Simulation summary

Formula & Space group & Functional & Computed DD-RSH-CAM minimum direct gap minus fundamental gap [eV] \\
\hline
zircon (ZrSiO4) & - & DD-RSH-CAM with spin-orbit coupling & 0.33 \\
SbS2 & P2_1, #4 & DD-RSH-CAM with spin-orbit coupling & 0.07 \\
Cu2CdGeS4 & I-42m & DD-RSH-CAM with spin-orbit coupling & 0.00 \\
ordered ZnTe0.25S0.75 & P-43m, #215 & DD-RSH-CAM with spin-orbit coupling & 0.00 \\
14H-SiC & - & DD-RSH-CAM & 1.22 \\
AlZnAsS & R3m, #160 & DD-RSH-CAM with spin-orbit coupling & 0.00 \\
wurtzite LiCl & - & DD-RSH-CAM & 0.00 \\